DFT results

harmonic transition-state theory on RPBE//rev-vdW-DF2 predicts that CHCHC* → C2H2* + C* on Rh(100) has a log10 of the forward rate constant in s⁻¹ at 200 °C of 9.3, a log10 of the forward rate constant in s⁻¹ at 300 °C of 10.0, a log10 of the forward rate constant in s⁻¹ at 400 °C of 10.4 and a lg(k_rev/s⁻¹) at 300 °C, site-normalised, unit coverages of 0.1. harmonic transition-state theory on optB88-vdW//rev-vdW-DF2 gives BH3(a) → BH2(a) + H(a) on the Mo(321) surface with a preadsorbed iodine density of 6.3 atoms/nm² (1.11 nm² cell) (remark: the same calculation in rev-vdW-DF2 missed its lab check on clean surfaces' barriers) a log10 of the forward rate constant in s⁻¹ at 200 °C of 10.6, a log10 of the forward rate constant in s⁻¹ at 300 °C of 11.0, a log10 of the forward rate constant in s⁻¹ at 400 °C of 11.4 and a lg(k_rev/s⁻¹) at 300 °C, site-normalised, unit coverages of 6.9. harmonic transition-state theory on optB88-vdW//rev-vdW-DF2 predicts that the reaction IrCp(CO)2* → Ir(CO)2* + (Cp)* on Ir(111) (remark: the same calculation in rev-vdW-DF2 missed its lab check on barriers; an adsorbate's ring lies on the surface, and has nearly left its metal) has a log10 of the forward rate constant in s⁻¹ at 200 °C of 8.7, a log10 of the forward rate constant in s⁻¹ at 300 °C of 9.5 and a log10 of the forward rate constant in s⁻¹ at 400 °C of 10.0. harmonic transition-state theory on optB88-vdW//rev-vdW-DF2 gives the reaction Ru(C2H5)Cp(CO)2* → Ru(C2H5)(CO)2* + (Cp)* on Ru(0001) precovered with 10.1 H per nm² (1.59 nm² cell) (remark: the same calculation in rev-vdW-DF2 missed its lab check on clean surfaces' barriers; the barrier may be too high, as the path starts above the reactants' lowest state; the search may have missed a lower arrangement of the layer; DFT didn't follow the whole path; may be too fast, as any rise to the separated fragments isn't counted) a log10 of the forward rate constant in s⁻¹ at 200 °C of -1.8, a log10 of the forward rate constant in s⁻¹ at 300 °C of 0.7, a log10 of the forward rate constant in s⁻¹ at 400 °C of 2.5 and a log10 γ (reaction probability per gas-phase collision with the surface, no blocking by the layer, 300 °C) of 0.0. harmonic transition-state theory on r²SCAN+rVV10//rev-vdW-DF2 predicts that the reaction HiPr-amd* → iPr-amd* + H* on Ni/Si-terminated NiSi(010) (axes b < a < c) (HiPr-amd: N,N'-diisopropylacetamidine, iPr-amd: N,N'-diisopropylacetamidinate) (remark: the same calculation in rev-vdW-DF2 missed its lab check on barriers) has a log10 of the forward rate constant in s⁻¹ at 200 °C of 3.0, a log10 of the forward rate constant in s⁻¹ at 300 °C of 4.8, a log10 of the forward rate constant in s⁻¹ at 400 °C of 6.0, a lg(k_rev/s⁻¹) at 300 °C, site-normalised, unit coverages of -0.8 and a base-10 logarithm of the reactive sticking coefficient at 300 °C of 0.0. harmonic transition-state theory on r²SCAN+rVV10//rev-vdW-DF2 gives the MoCl5* + H* → MoCl4* + HCl* reaction on the tetragonal polymorph of MoSi2, (110) surface, Mo/Si-terminated (remark: the same calculation in rev-vdW-DF2 missed its lab check on barriers; the saddle is only one stage's, and another may be higher; DFT didn't follow the whole path) a log10 of the forward rate coefficient in s⁻¹ per surface site at 200 °C, for unit coverages of the reactants of -8.7, a log10 of the forward rate coefficient in s⁻¹ per surface site at 300 °C, for unit coverages of the reactants of -4.9, a log10 of the forward rate coefficient in s⁻¹ per surface site at 400 °C, for unit coverages of the reactants of -2.2 and a lg(k_rev/s⁻¹) at 300 °C, site-normalised, unit coverages of -0.1.